{"formula": "loss of one F atom from adsorbed MoF5 to the Mo(110) surface, leaving MoF4* and F*, at a C2H5 precoverage of 3.6 per nm²", "case": "1.12 nm² surface supercell", "xc": "harmonic transition-state theory on r2SCAN+rVV10//rev-vdW-DF2", "remark": "the same calculation in rev-vdW-DF2 missed its lab check on clean surfaces' barriers; may be too fast, as any rise to the separated fragments isn't counted", "log10 of the probability of reaction per impinging gas molecule at 300 °C, provided the layer does not block it": 0.0}
{"formula": "reaction Rh(hfac)(CO)2* → Rh(CO)2* + hfac* on Rh(111) precovered with 23.5 B per nm²", "case": "1.57 nm² cell, hfac: hexafluoroacetylacetonate", "xc": "harmonic transition-state theory on rev-vdW-DF2", "remark": "this method missed its lab check on clean surfaces' barriers; the layer has a lower arrangement that the search missed; the saddle has no imaginary mode on a rigid slab; the surface itself rearranges; the search may have missed a lower arrangement of the layer; DFT didn't follow the whole path; an earlier saddle may be higher; may be too fast, as any rise to the separated fragments isn't counted", "log10 of the reactive sticking probability at 300 °C": 0.0}
{"formula": "the reaction Cu(hfac)(cod)* → Cu(hfac)* + cod* on Al-terminated θ-CuAl2(001) precovered with 1.6 CH3CH(CH2)CH3 per nm²", "case": "1.83 nm² cell, cod: 1,5-cyclooctadiene, hfac: hexafluoroacetylacetonate", "xc": "harmonic transition-state theory on rev-vdW-DF2", "remark": "this method missed its lab check on clean surfaces' barriers; the layer has a lower arrangement that the search missed; the saddle has no imaginary mode on a rigid slab; the surface itself rearranges; the layer rearranges into a lower form than its reference; may be too fast, as any rise to the separated fragments isn't counted; further bonds break past the saddle", "log10 of the probability of reaction per impinging gas molecule at 300 °C, provided the layer does not block it": 0.0}
{"formula": "CH3CH2OH(ads) → CH3CH2O(ads) + H(ads) on Ru(0001) with 1.3 nm⁻² of preadsorbed 1,5-cyclooctadiene", "case": "1.59 nm² cell, cod: 1,5-cyclooctadiene", "xc": "harmonic transition-state theory on optB88-vdW//rev-vdW-DF2", "remark": "the same calculation in rev-vdW-DF2 missed its lab check on clean surfaces' barriers; any barrier to entering the layer is left out", "log10 of the probability of reaction per impinging gas molecule at 300 °C, provided the layer does not block it": -1.5}
{"formula": "reaction Sc(Me-amd)Cp2* → Sc(Me-amd)(Cp)* + (Cp)* on Al/Sc-terminated Al3Sc(111) precovered with 3.4 C2H5 per nm²", "case": "2.03 nm² cell, Me-amd: N,N'-dimethylacetamidinate", "xc": "harmonic transition-state theory on rev-vdW-DF2", "remark": "this method missed its lab check on clean surfaces' barriers; any barrier to entering the layer is left out; may be too fast, as any rise to the separated fragments isn't counted", "log10 of the probability of reaction per impinging gas molecule at 300 °C, provided the layer does not block it": -10.5}
{"formula": "reaction Ir(C2H4)2(Cp)* → Ir(cyclo[CCHCHCHCH])(C2H4)2* + H* on Ir(211) precovered with 7.7 O per nm²", "case": "1.82 nm² surface supercell", "xc": "harmonic transition-state theory on rev-vdW-DF2", "remark": "this method missed its lab check on clean surfaces' barriers; any barrier to entering the layer is left out; may be too fast, as any rise to the separated fragments isn't counted", "log10 of the probability of reaction per impinging gas molecule at 300 °C, provided the layer does not block it": 0.0}
{"formula": "dissociation of adsorbed SiHCl3 into adsorbed SiCl3 and H on Mo-covered, Si-terminated tetragonal MoSi2(112) (19.4 Mo nm⁻²)", "case": "1.24 nm² surface supercell", "xc": "harmonic transition-state theory on optB88-vdW//rev-vdW-DF2", "remark": "the same calculation in rev-vdW-DF2 missed its lab check on clean surfaces' barriers; the path may rise further; only an estimate, as no saddle converged; may be too fast, as any rise to the separated fragments isn't counted; further bonds break past the saddle", "log10 of the reactive sticking probability at 300 °C": 0.0}
{"formula": "the reaction TaF5* → TaF4* + F* on Si-terminated TaSi2(10-12) precovered with 6.5 I per nm²", "case": "1.53 nm² cell", "xc": "harmonic transition-state theory on RPBE//rev-vdW-DF2", "remark": "the search may have missed a lower arrangement of the layer; may be too fast, as any rise to the separated fragments isn't counted", "log10 of the probability of reaction per impinging gas molecule at 300 °C, provided the layer does not block it": -23.0}
{"formula": "the reaction Si2Cl6* → 2 SiCl3* on Si-terminated NbSi2(10-12) precovered with 3.3 N(CH3)2 per nm²", "case": "1.53 nm² cell", "xc": "harmonic transition-state theory on r2SCAN+rVV10//rev-vdW-DF2", "remark": "the same calculation in rev-vdW-DF2 missed its lab check on clean surfaces' barriers; the surface itself rearranges; the layer rearranges into a higher form than its reference, and a lower one may exist; the search may have missed a lower arrangement of the layer; a lower path, on which other bonds change too, may exist; only an estimate, as no saddle converged; may be too fast, as any rise to the separated fragments isn't counted", "log10 of the probability of reaction per impinging gas molecule at 300 °C, provided the layer does not block it": -17.6}
{"formula": "reaction NiCp(NO)* → Ni(NO)* + (Cp)* on Ni/Si-terminated NiSi(111) precovered with 2.6 Si per nm²", "case": "1.16 nm² surface supercell", "xc": "harmonic transition-state theory on RPBE//rev-vdW-DF2", "remark": "the path may rise further; only an estimate, as no saddle converged; may be too fast, as any rise to the separated fragments isn't counted", "log10 of the reactive sticking probability at 300 °C": -10.8}
{"formula": "the reaction SiH3N(CH3)2* → N(CH3)2* + SiH3* on Si-terminated C54-TiSi2(111) precovered with 17.6 Ti per nm²", "case": "1.36 nm² cell", "xc": "harmonic transition-state theory on RPBE//rev-vdW-DF2", "remark": "the program warned about an electronic state; may be too fast, as any rise to the separated fragments isn't counted", "log10 of the reactive sticking probability at 300 °C": 0.0}
{"formula": "reaction Si3H8* → SiH3SiH2* + SiH3* on Si-terminated MnP-type RhSi(011) (axes b < a < c) precovered with 4.4 PF3 per nm²", "case": "1.58 nm² surface supercell", "xc": "harmonic transition-state theory on optB88-vdW//rev-vdW-DF2", "remark": "the same calculation in rev-vdW-DF2 missed its lab check on clean surfaces' barriers; only an estimate, as no saddle converged", "log10 of the probability of reaction per impinging gas molecule at 300 °C, provided the layer does not block it": -7.2}
{"formula": "Co(CO)4* → Co(CO)3* + CO* on N(CH3)2-precovered (2.6 nm⁻²) Co/Si-terminated CoSi(100)", "case": "1.17 nm² surface supercell", "xc": "harmonic transition-state theory on optB88-vdW//rev-vdW-DF2", "remark": "the same calculation in rev-vdW-DF2 missed its lab check on clean surfaces' barriers; the barrier may be too high, as the path starts above the reactants' lowest state; the saddle is mainly another motion than the bond's breaking; may be too fast, as any rise to the separated fragments isn't counted", "log10 of the probability of reaction per impinging gas molecule at 300 °C, provided the layer does not block it": 0.0}
{"formula": "Al(CH3)2Cl* → Al(CH3)2* + Cl* step on Al-terminated RuAl(100) at a CH3 precoverage of 6.5 nm⁻²", "case": "1.07 nm² surface supercell", "xc": "harmonic transition-state theory on optB88-vdW//rev-vdW-DF2", "remark": "the same calculation in rev-vdW-DF2 missed its lab check on clean surfaces' barriers; the saddle has no imaginary mode on a rigid slab; the layer rearranges into a higher form than its reference, and a lower one may exist; may be too fast, as any rise to the separated fragments isn't counted", "log10 of the probability of reaction per impinging gas molecule at 300 °C, provided the layer does not block it": -13.5}
{"formula": "Cl loss from MoCl5* to give MoCl4* and Cl* on the Si-terminated (110) facet of Mo3Si already carrying 14.8 H adatoms per nm²", "case": "1.35 nm² surface supercell", "xc": "harmonic transition-state theory on optB88-vdW//rev-vdW-DF2", "remark": "the same calculation in rev-vdW-DF2 missed its lab check on clean surfaces' barriers; the layer rearranges into a higher form than its reference, and a lower one may exist; a lower path, on which other bonds change too, may exist; any barrier to entering the layer is left out; may be too fast, as any rise to the separated fragments isn't counted", "log10 of the probability of reaction per impinging gas molecule at 300 °C, provided the layer does not block it": 0.0}